DFT results

When Mg2Au4GaSn in R-3m is calculated with DFT-r2SCAN, the reflectance (450 nm) is 80 %, the reflectance (550 nm) is 79 %, the reflectance (633 nm) is 78 % and the reflectance (650 nm) is 78 %.
When Na3FeSiO7B in P2_1/m is calculated with r2SCAN+U, the nearest neighbours (B–O) is 1.33 Å, the nearest neighbours (Si–O) is 1.62 Å, the nearest neighbours (Fe–O) is 1.86 Å and the nearest neighbours (Na–O) is 2.30 Å.
When La2NiSn2 in C2/m is calculated with DFT-r2SCAN, the unscreened plasma energy of free electrons is 1.63 eV, the least unscreened plasma energy over polarisations is 1.37 eV, the lowest plasmon is 12.86 eV, the sunlight absorbed by an opaque piece is 52 %, the daylight through a 10 nm film is 31 % and the width of hyperbolic range is 0.00 eV.
When BeIBr in Ima2 is calculated with DFT-HSE06, the calculated least direct gap is 5.55 eV, the calculated band gap with spin-orbit coupling is 5.30 eV and the calculated least direct gap with spin-orbit coupling is 5.30 eV.